DFT results

Ni3TlS3 (space group P6_3/m, No. 176)
functional: HSE06 with spin-orbit coupling
HSE06 energy gap without minus with spin-orbit interaction: 0.00 eV

Pb6Se5 (space group C2/m, No. 12)
functional: HSE06 with spin-orbit coupling
HSE06 energy gap without minus with spin-orbit interaction: 0.00 eV

ZrSbH (space group P4/nmm)
functional: HSE06 with spin-orbit coupling
HSE06 energy gap without minus with spin-orbit interaction: 0.00 eV

Bi2Pb4Te7 (space group R-3m, No. 166)
functional: HSE06 with spin-orbit coupling
HSE06 energy gap without minus with spin-orbit interaction: 0.98 eV